## reaction Ru(tmm)(CO)3* → Ru(CH2C(CH)CH2)(CO)3* + H* on Ru(0001), tmm: trimethylenemethane
harmonic transition-state theory on r2SCAN+rVV10//rev-vdW-DF2 results
remark: the same calculation in rev-vdW-DF2 missed its lab check on barriers; a ligand is bound by another atom than usual
log10 of the reverse rate constant in s⁻¹ at 300 °C, per site at unit coverages: 0.9

## reaction Ni(CH3N(CH2)CH2CH2N(CH3)CH3)* → Ni* + CH3N(CH2)CH2CH2N(CH3)CH3* on Ni/Si-terminated NiSi(111)
harmonic transition-state theory on rev-vdW-DF2 results
remark: this method missed its lab check on barriers; the surface itself rearranges; a lower minimum than the products' lies just after the saddle
log10 of the reverse rate constant in s⁻¹ at 300 °C, per site at unit coverages: 9.5

## reaction Co(iPr-amd)* + H* → Co* + HiPr-amd* on Al/Co-terminated CoAl(110), HiPr-amd: N,N'-diisopropylacetamidine, iPr-amd: N,N'-diisopropylacetamidinate
harmonic transition-state theory on RPBE//rev-vdW-DF2 results
remark: may include the slab's own magnetism; the program warned about an electronic state; the saddle is only one stage's, and another may be higher; DFT didn't follow the whole path
log10 of the reverse rate constant in s⁻¹ at 300 °C, per site at unit coverages: 12.2

## dissociation of adsorbed O2 into 2 O adatoms on the Si-terminated TaSi2(10-12) surface
harmonic transition-state theory on rev-vdW-DF2 results
remark: this method missed its lab check on barriers; the surface itself rearranges; it probably has a faster way to split; no saddle, as the path falls straight to the products; a reactant or product has no intact minimum
log10 of the reverse rate constant in s⁻¹ at 300 °C, per site at unit coverages: -29.6

## SiCl3OH_ads → SiCl2OH_ads + Cl_ads on silicon-terminated tetragonal MoSi2(112)
harmonic transition-state theory on RPBE//rev-vdW-DF2 results
log10 of the reverse rate constant in s⁻¹ at 300 °C, per site at unit coverages: -3.3
log10 of the reactive sticking coefficient at 300 °C: -15.0

## the reaction Ni(tmeda)(CH3)Cl* + H* → Ni(tmeda)Cl* + CH4* on Al/Ni-terminated NiAl(110), tmeda: tetramethylethylenediamine
harmonic transition-state theory on r2SCAN+rVV10//rev-vdW-DF2 results
remark: the same calculation in rev-vdW-DF2 missed its lab check on barriers
log10 of the reverse rate constant in s⁻¹ at 300 °C, per site at unit coverages: 0.2

## the reaction AlHF* → AlH* + F* on Rh(111)
harmonic transition-state theory on optB88-vdW//rev-vdW-DF2 results
remark: the same calculation in rev-vdW-DF2 missed its lab check on barriers
log10 of the reverse rate constant in s⁻¹ at 300 °C, per site at unit coverages: 11.8

## the reaction AlH3Cl* → AlH3* + Cl* on Al-terminated γ-TiAl(110)
harmonic transition-state theory on rev-vdW-DF2 results
remark: this method missed its lab check on barriers; the saddle has no imaginary mode on a rigid slab
log10 of the reverse rate constant in s⁻¹ at 300 °C, per site at unit coverages: 10.1

## dissociation step cyclo[CH(SiI)CHCHCHCH]_ads → Cp_ads + SiI_ads on a δ-Ni2Si(100) slab terminated by Ni (bulk cell axes b < a < c)
harmonic transition-state theory on RPBE//rev-vdW-DF2 results
remark: a bond is so stretched that an adsorbate may be little more than its pieces
log10 of the reverse rate constant in s⁻¹ at 300 °C, per site at unit coverages: 6.6

## dissociation of adsorbed SiHOCH(CH3)2 into adsorbed SiOCH(CH3)2 and adsorbed H on the Si-terminated (021) surface of C49-TiSi2 (indexed with a < c < b)
harmonic transition-state theory on r2SCAN+rVV10//rev-vdW-DF2 results
remark: the same calculation in rev-vdW-DF2 missed its lab check on barriers
log10 of the reverse rate constant in s⁻¹ at 300 °C, per site at unit coverages: 5.3

## surface reaction cyclo[CH2CH2CH2CH2CH2](ads) → cyclo[CH2CH2CH2CH2CH](ads) + H(ads) on TiN(100) with mixed N/Ti termination
harmonic transition-state theory on RPBE//rev-vdW-DF2 results
log10 of the reverse rate constant in s⁻¹ at 300 °C, per site at unit coverages: 8.6
log10 of the reactive sticking coefficient at 300 °C: -21.2

## surface reaction CHC(a) → CH(a) + C(a) over Al-terminated CuAl2(001) (θ phase)
harmonic transition-state theory on rev-vdW-DF2 results
remark: this method missed its lab check on barriers
log10 of the reverse rate constant in s⁻¹ at 300 °C, per site at unit coverages: 0.1

## reaction of adsorbed Al(CH3)2 with adsorbed WF6 to form adsorbed Al(CH3)2F and WF5 on W(110)
harmonic transition-state theory on optB88-vdW//rev-vdW-DF2 results
remark: the same calculation in rev-vdW-DF2 missed its lab check on barriers; a bond is so stretched that an adsorbate may be little more than its pieces; only an estimate, as no saddle converged
log10 of the reverse rate constant in s⁻¹ at 300 °C, per site at unit coverages: -6.2

## conversion of adsorbed MoF6 and adsorbed aluminum into adsorbed MoF5 and adsorbed AlF on Mo(321)
harmonic transition-state theory on optB88-vdW//rev-vdW-DF2 results
remark: the same calculation in rev-vdW-DF2 missed its lab check on barriers; only an estimate, as no saddle converged; a reactant or product has no intact minimum
log10 of the reverse rate constant in s⁻¹ at 300 °C, per site at unit coverages: -8.9

## the reaction Si3H8* → SiH3SiHSiH3* + H* on Si-terminated CoSi2(111) precovered with 6.3 CH2CHCH2 per nm², 1.12 nm² cell
harmonic transition-state theory on rev-vdW-DF2 results
remark: this method missed its lab check on clean surfaces' barriers; the surface itself rearranges; an adsorbed state may be short-lived; the search may have missed a lower arrangement of the layer; the barrier may be too low, as DFT didn't follow the whole path
log10 of the reverse rate constant in s⁻¹ at 300 °C, per site at unit coverages: 2.8

## splitting of an adsorbed H2 molecule into 2 H adatoms on Si-precovered Ir(111), Si coverage 16.5 nm⁻², slab cell with a surface area of 1.03 nm²
harmonic transition-state theory on r2SCAN+rVV10//rev-vdW-DF2 results
remark: the same calculation in rev-vdW-DF2 missed its lab check on clean surfaces' barriers; the layer has a lower arrangement that the search missed; the layer is metastable
log10 of the reverse rate constant in s⁻¹ at 300 °C, per site at unit coverages: -4.4
log10 of the reactive sticking coefficient at 300 °C: -7.5

## decomposition of the BO adsorbate to B and O adatoms on aluminum-terminated Al3Ti(110)
harmonic transition-state theory on rev-vdW-DF2 results
remark: this method missed its lab check on barriers; the surface itself rearranges
log10 of the reverse rate constant in s⁻¹ at 300 °C, per site at unit coverages: 4.7

## reaction RuO4* → RuO3* + O* on Al-terminated RuAl(100) precovered with 16.7 O per nm², slab cell with a surface area of 1.07 nm²
harmonic transition-state theory on r2SCAN+rVV10//rev-vdW-DF2 results
remark: the same calculation in rev-vdW-DF2 missed its lab check on clean surfaces' barriers; the surface itself rearranges; the layer rearranges into a lower form than its reference; an adsorbed state may be short-lived; the layer has a lower arrangement that the search missed; may include the slab's own magnetism; may be too fast, as any rise to the separated fragments isn't counted; a reactant or product has no intact minimum
log10 of the reverse rate constant in s⁻¹ at 300 °C, per site at unit coverages: -11.0

## reaction NbF2* + H* → NbF* + HF* on Si-terminated NbSi2(10-12)
harmonic transition-state theory on r2SCAN+rVV10//rev-vdW-DF2 results
remark: the same calculation in rev-vdW-DF2 missed its lab check on barriers; the saddle is only one stage's, and another may be higher; DFT didn't follow the whole path; the saddle is mainly another motion than the bond's breaking
log10 of the reverse rate constant in s⁻¹ at 300 °C, per site at unit coverages: 10.0

## reaction Al(CH3CH(CH2)CH3)2(CH3)* → Al(CH3CH(CH2)CH3)(CH3)* + CH3CH(CH2)CH3* on Al-terminated Al3Ta(110)
harmonic transition-state theory on RPBE//rev-vdW-DF2 results
remark: the saddle has no imaginary mode on a rigid slab; the path may not begin at the reactant's pose
log10 of the reverse rate constant in s⁻¹ at 300 °C, per site at unit coverages: 8.2
log10 of the reactive sticking coefficient at 300 °C: -10.3

## SiHF3* ⟶ SiHF2* + F* at the Si-terminated (011) facet of PtSi (lattice constants b < a < c)
harmonic transition-state theory on RPBE//rev-vdW-DF2 results
log10 of the reverse rate constant in s⁻¹ at 300 °C, per site at unit coverages: -5.2
log10 of the reactive sticking coefficient at 300 °C: -14.1

## SiH2Br2_ads → SiH2Br_ads + Br_ads on silicon-terminated tetragonal WSi2(112)
harmonic transition-state theory on RPBE//rev-vdW-DF2 results
log10 of the reverse rate constant in s⁻¹ at 300 °C, per site at unit coverages: -1.8
log10 of the reactive sticking coefficient at 300 °C: -8.3

## surface reaction cyclo[CCCHCHCH]* → CCHCHCHC* on a NiSi2(111) surface terminated by Si
harmonic transition-state theory on rev-vdW-DF2 results
remark: this method missed its lab check on barriers; the surface itself rearranges
log10(k_rev/s⁻¹) at 300 °C: 1.4

## Br loss from TaBr5* to give TaBr4* and Br* on the N-terminated (10-11) facet of epsilon-TaN
harmonic transition-state theory on optB88-vdW//rev-vdW-DF2 results
remark: the same calculation in rev-vdW-DF2 missed its lab check on barriers; it probably has a faster way to split; a reactant or product has no intact minimum
log10 of the reverse rate constant in s⁻¹ at 300 °C, per site at unit coverages: -4.6

## Mo(NH)(CO)2* → Mo(CO)2* + NH* on the Mo/N-terminated β-Mo2N(001) surface
harmonic transition-state theory on rev-vdW-DF2 results
remark: this method missed its lab check on barriers; the surface itself rearranges
log10 of the reverse rate constant in s⁻¹ at 300 °C, per site at unit coverages: 2.7

## elementary step SiI2* → SiI* + I* on the Si-terminated (210) surface of TiSi (cell with b < c < a)
harmonic transition-state theory on rev-vdW-DF2 results
remark: this method missed its lab check on barriers
log10 of the reverse rate constant in s⁻¹ at 300 °C, per site at unit coverages: 12.4
log10 of the reactive sticking coefficient at 300 °C: 0.0

## the reaction SiH3CH3* → CH3* + SiH3* on Si-terminated IrSi(011) (axes b < a < c)
harmonic transition-state theory on RPBE//rev-vdW-DF2 results
remark: it probably has a faster way to split; further bonds break past the saddle
log10 of the reverse rate constant in s⁻¹ at 300 °C, per site at unit coverages: -13.1
log10 of the reactive sticking coefficient at 300 °C: -19.6

## bond-breaking step that turns adsorbed AlHCl2 into adsorbed AlCl2 plus hydrogen adatom on Al/Ir-terminated IrAl(110)
harmonic transition-state theory on r2SCAN+rVV10//rev-vdW-DF2 results
remark: the same calculation in rev-vdW-DF2 missed its lab check on barriers
log10 of the reverse rate constant in s⁻¹ at 300 °C, per site at unit coverages: 11.8
log10 of the reactive sticking coefficient at 300 °C: 0.0

## CF2O(a) → CFO(a) + F(a) on the Co(0001) facet
harmonic transition-state theory on RPBE//rev-vdW-DF2 results
log10 of the reverse rate constant in s⁻¹ at 300 °C, per site at unit coverages: 1.9
log10 of the reactive sticking coefficient at 300 °C: -9.0

## the reaction HBr* → Br* + H* on Al/Sc-terminated Al3Sc(111)
harmonic transition-state theory on optB88-vdW//rev-vdW-DF2 results
remark: the same calculation in rev-vdW-DF2 missed its lab check on barriers; the saddle is mainly another motion than the bond's breaking
log10 of the reverse rate constant in s⁻¹ at 300 °C, per site at unit coverages: -2.9
log10 of the reactive sticking coefficient at 300 °C: 0.0